First-principles data

Q: What does HSE06 give for Al substituting for Pt in Pt3In8Ga in Pm-3m (1 in 6)?
A: The energy of substitution is 2.27 eV.

Q: What does PET-OMat-S (machine-learned potential) give for a substitutional lead impurity at the magnesium site (Pb_{Mg}) in antifluorite dimagnesium silicide (1 of 16 replaced)?
A: The energy of substitution is 1.35 eV.

Task: estimate the rVV10 result for a substitutional lead impurity at the gallium site (Pb_{Ga}) (site 2 of 3) in monoclinic Ga3In3SeTe5 in Cm (1 of 9 replaced) (remark: doubtful).
Answer: energy of substitution 0.89 eV

Task: estimate the r²SCAN-L result for Te substituting for Be in orthorhombic BeSiN2 in Pna21 (1 in 8) (remark: doubtful: it includes the strain energy of another functional's geometry).
Answer: energy of substitution 10.62 eV

Q: What does r²SCAN+rVV10 give for a substitutional iron impurity at the aluminum site (Fe_{Al}) (site 3 of 6) in trigonal Al6Cu3Ru in P3m1 (1 of 24 replaced) (remark: doubtful: it includes the strain energy of another functional's geometry)?
A: The energy of substitution is 1.56 eV.

Task: estimate the MS1 result for a substitutional arsenic impurity at the selenium site (As_{Se}) (next to 3 W) in orthorhombic S4Se4TaW3 in Pmm2 (1 of 8 replaced) (remark: doubtful: it includes the strain energy of another functional's geometry).
Answer: energy of substitution 1.60 eV

Q: What does PBEsol give for a substitutional sulfur impurity at the chlorine site (S_{Cl}) (next to 3 K, 1 Rb and 2 Tl) in monoclinic Cl4K2RbTl in P2/m (1 of 16 replaced)?
A: The energy of substitution is 2.96 eV.

Q: What does MACE-MPA-0 (machine-learned potential) give for a substitutional silicon impurity at the aluminum site (Si_{Al}) in hexagonal Al2P2Sr in P63/mmc (1 of 12 replaced)?
A: The energy of substitution is 0.60 eV.